Simulation summary

* Ba3 Co1 O9 Ta2 (P3̄m1, trigonal): r2SCAN density of states within about 0.4 eV of the Fermi energy 0.010 states/eV per atom, largest local spin magnetic moment μ_spin 2.673 Bohr magnetons
* Al1 Co1 Cu1 Ta1 (F4̄3m, cubic): HISS+SOC calculated direct band gap 1.248 eV
* CsAgSnCl6 (P312), neutral Cu interstitial, 27-atom cell: HSE06 largest atomic shift in the host crystal 0.974 angstrom
* Ni3 Si4 (010) (C2/m, monoclinic), 7.2 Å thick film: HSE06 density of states within about 0.2 eV of the Fermi energy 0.352 states/eV per atom
* Ir7SbSi10 (Cm), close pair: r2SCAN (remark: doubtful: the cells may differ in a second way, such as a distortion that only some of them made, so their differences needn't come from the stated change) density of states within about 0.4 eV of the Fermi energy 0.176 states/eV per atom
* PbFCl-type EuOCl (P4/nmm, tetragonal), neutral lithium in an interstitial position, cell size N_atoms = 24: r2SCAN density of states within about 0.4 eV of the Fermi energy 0.511 states/eV per atom, DOS spin polarization near EF 100 %, net spin magnetic moment per cell 49 Bohr magnetons, largest local spin magnetic moment μ_spin 5.975 Bohr magnetons
* BaYb2NiO5 (Immm), (100) surface, 3.7 Å film: PBEsol+SOC (remark: 4f levels left out) E_vac − E_CBM 2.86 eV
* Fe, (0001)-oriented slab, ~8 Å thick: MS0 net magnetization 1.55 μB/atom
* Cl2 Pd1 Se6 (P2₁/c, monoclinic), substitutional antimony on the selenium site (site 1 of 3), 1 out of 24: r²SCAN+rVV10 net spin magnetic moment per cell 1 Bohr magnetons, largest local spin magnetic moment μ_spin 0.345 Bohr magnetons
* double perovskite Ca2FeOsO6 (P21/c), (010) surface, 8.3 Å film: r2SCAN (remark: doubtful: the run may have ended in a false, metastable or unconverged electronic or spin state) valence band maximum below the vacuum level 4.92 eV
* Y8RuCu2, (110) film, about 10 Å thick (on the ordered crystal's own axes): HSE06 density of states within about 0.2 eV of the Fermi energy 0.855 states/eV per atom
* Al1 Cd1 Cu1 S3 (010) (Cm, monoclinic), 7.6 Å thick film: HISS calculated band gap 3.26 eV
* Mo4Pd7Pt (C2): vdW-DF-C09 density of states within about 0.4 eV of the Fermi energy 0.669 states/eV per atom
* Au1 C1 Zr2 (100) (Cmcm, orthorhombic), 8.1 Å thick film: PBEsol density of states within about 0.2 eV of the Fermi energy 0.676 states/eV per atom
* As1 Y1 Zr1 (100) (P4/nmm, tetragonal), 10.2 Å thick film: vdW-DF-cx workfunction 3.66 eV
* Fr2NaTlF6 (Fm-3m): PBEsol bulk elastic modulus 35 GPa
* Mn1 Ni2 Sc2 (C2/m, monoclinic), substitutional iron on the nickel site, 1 out of 12: PBEsol density of states within about 0.4 eV of the Fermi energy 0.961 states/eV per atom, DOS spin polarization near EF 0.73 %, net spin magnetic moment per cell 0.130 Bohr magnetons, largest local spin magnetic moment μ_spin 2.854 Bohr magnetons
* S3 Se1 V1 W1 (P3m1, trigonal), substitutional antimony on the sulfur site (site 1 of 6), 1 out of 18: r²SCAN+D3(BJ)-ATM density of states within about 0.4 eV of the Fermi energy 0.297 states/eV per atom, DOS spin polarization near EF -35.43 %, net spin magnetic moment per cell 6.576 Bohr magnetons, largest local spin magnetic moment μ_spin 0.989 Bohr magnetons
* Al2 As2 Ga1 P1 (Imm2, orthorhombic): HSE06@PBE calculated direct band gap 2.428 eV
* MnNiF6 (R-3): HISS largest local spin magnetic moment μ_spin 2.745 Bohr magnetons
* CdZn3S3Te (R3m), neutral Te-on-Zn antisite, 32-atom cell: DD-r²SCANH calculated largest gap near EF 1.817 eV, calculated HOMO-LUMO gap 1.817 eV
* Be1 Se1 Te1 Zn1 (R3m, rhombohedral): B3PW91 calculated largest gap near EF 2.817 eV, calculated HOMO-LUMO gap 2.817 eV
* P4 Pd1 Sr3 (Immm, orthorhombic), substitutional sodium on the strontium site (8-fold site), 1 out of 12: SevenNet-0 (machine-learned potential) substitutional energy 1.83 eV
* B2 Fe1 Mn1 (010) (Amm2, orthorhombic), 4.3 Å thick film: HSE06 calculated band gap 0.00 eV
* S5 Se1 Sn2 Zr1 (Cm, monoclinic), nanosheet, 2 ML: rVV10 E_vac − E_CBM 5.88 eV
* Ge2 Pd1 Ti2 (P4/mbm, tetragonal): r2SCAN single-crystal elastic constant C33 198.6 GPa, single-crystal elastic constant C44 100.5 GPa, νH 0.275, aggregate compressional wave velocity VP 5.910 km s⁻¹, transverse sound velocity vt of the polycrystalline aggregate 3.292 km s⁻¹, Debye temperature from elastic wave velocities 435.8 K
* Ag1 O3 Se1 (P1̄, triclinic), nanosheet, 1L nanosheet: rev-vdW-DF2 enthalpy of formation -0.51 eV per atom
* Al1 As3 In2 (100) (C2, monoclinic), 12.6 Å thick film: HSE06 calculated band gap 1.58 eV
* La2 Ni1 Pt3 Si4 (P4̄m2, tetragonal), neutral platinum-on-lanthanum antisite defect, cell size N_atoms = 30: r2SCAN density of states within about 0.4 eV of the Fermi energy 0.465 states/eV per atom
* LiCu3 (R-3m): WC atomic volume 11.3 Å^3/atom
* Ba2 In1 Te4 (P2₁/m, monoclinic): PET-OMat-S (machine-learned potential) enthalpy of formation -1.14 eV per atom
* Ni4 Si1 (110) (I4/m, tetragonal), 11.5 Å thick film: mBEEF workfunction 4.48 eV